harmonic transition-state theory on RPBE//rev-vdW-DF2 predicts that the reaction Rh(cyclo[CH2CH2CHCHCH2CHCHCH])(Cp)* → Rh(Cp)* + cyclo[CH2CH2CHCHCH2CHCHCH]* on Rh(111) (remark: close to its periodic image, so may depend on the cell's size; DFT didn't follow the whole path; the saddle is mainly another motion than the bond's breaking) has a log10(k_rev/s⁻¹) at 300 °C, per site at unit coverages of -5.5.
r2SCAN gives an O atom (bonded to 2 In and 2 Zn; 2.78 Å from the defect) at interstitial H (charge -1; as H on metal; nearest metals In at 2.1 Å, In at 2.1 Å, Zn at 2.7 Å, Ga at 2.7 Å and In at 2.7 Å) in InGaZnO4 (amorphous) (remark: not checked against measurements; a learned potential made the glass; usually not the lowest form at this charge; without the cell's charged background, about 0.2 eV higher per unit of positive charge; with the core hole its sign may differ) an O 1s XPS binding energy shift (initial-state approximation) referenced to the mean of all O sites in the defect-free film of -0.01 eV and an O 1s BE shift (initial state only, same atom, defective minus pristine) of -0.08 eV.
CCSD(T)//ωB97X-D3(BJ) predicts that gaseous ZrCl (name: zirconium monochloride) (remark: a ground state's spin is unsure) has an ionization energy without geometry relaxation of 6.61 eV.
ωB97X-D3(BJ) gives the gas-phase reaction Hf(CH3)2Cp2 + cyclo[OSiH2OSiH2] → Hf(OSiH2OSiH2(cyclo[CHCHCHCHCH]))(CH3)2Cp (second reactant: a molecular model of a siloxane ring of two Si; surface modeled: silica) a Hf Hirshfeld charge (product) of 0.69 e and a q(Si) at the reaction center of the product molecule (Hirshfeld) of 0.41 e.
PBEsol + Boltzmann transport with a constant mean free path predicts that tetragonal HfNi4P2 (space group P42/mnm) (r2SCAN structure) (remark: the same calculation in r2SCAN missed its lab check) has a normal Hall coefficient at 295 K (low field along a, negative for n-type conduction) of 0.665 ×10⁻¹⁰ m³/C, an ordinary Hall coefficient R_0 in the low-field limit (T = 295 K, H ∥ c, negative for electrons) of 0.492 ×10⁻¹⁰ m³/C and a directionally averaged low-field Hall coefficient R_0 at T = 295 K of 0.607 ×10⁻¹⁰ m³/C.
r2SCAN+rVV10 predicts that the polar Pca2₁ phase of Hf0.5Zr0.5O2 with 3.12 cat.% In and 3.12 cat.% Ta (stress-free, one quasi-random Hf15Zr15InTaO64 cell) (remark: not checked against measurements) has a ⟨ε_∞⟩ of 4.91.
optB88-vdW//rev-vdW-DF2 gives CH2CHOH* on Mo(110) (remark: the same calculation in rev-vdW-DF2 missed its lab check) an adsorption energy ΔE_ads (exothermic negative) of -1.76 eV and an energy of formation from CH4(g), H2O(g) and H2(g) of 1.15 eV.
RPBE on r2SCAN+rVV10 geometries predicts that Mn adatom on a free-standing 1H-WSe2 monolayer containing a single top-layer Se vacancy (remark: not checked against measurements; assumes that the spin changes freely) has an energy barrier for penetration through the sheet from above, measured from the landing site of 3.20 eV and an activation energy for passing through the sheet from below, starting from the landing site of 0.81 eV.
harmonic transition-state theory on rev-vdW-DF2 gives the reaction Ru(PF3)* → Ru* + PF3* on Ru(0001) precovered with 5.9 CO per nm² (1.02 nm² cell) (remark: this method missed its lab check on clean surfaces' barriers) a base-10 logarithm of the forward reaction rate constant in s⁻¹ at 200 °C of 9.1, a base-10 logarithm of the forward reaction rate constant in s⁻¹ at 300 °C of 9.6, a base-10 logarithm of the forward reaction rate constant in s⁻¹ at 400 °C of 10.0 and a log10(k_rev/s⁻¹) at 300 °C, per site at unit coverages of 8.9.
LC-ωPBE-D3(BJ)/SMD//B3LYP-D4 with no outer waters predicts that the complexation reaction [TiF4(H2O)2] + F⁻ ⇌ [TiF5(H2O)]⁻ + H2O in aqueous solution (remark: the same calculation in ωB97M-V/SMD missed its lab check; the method's mean absolute error on like measurements is 8.8 log units) has a base-10 logarithm of the binding constant K at 25 °C of 18.3.
PBEsol gives a single adatom of Ru on W(110) with one quarter of its top-layer sites taken by Pt (remark: not checked against measurements; the added element's arrangement is assumed) a hopping barrier along the easiest diffusion direction of 1.299 eV and an activation energy for adatom exchange with a surface atom of 1.038 eV.
r2SCAN-D4//ωB97X-D3(BJ) predicts that the gas-phase dissociative ionization e⁻ + Hf(MeCp)(NMe2)2 → Hf(MeCp)(NMe2)⁺ (rearranged) + NMe2 + 2 e⁻ (remark: not checked against measurements) has a thermochemical threshold E_th(0 K) of 9.16 eV.